Crystal	Symmetry	Theory	Electronic density of states near the Fermi level (within about 0.2 eV) [states/eV per atom]
PtNi3CuAl3	#99	DFT (PBE)	0.430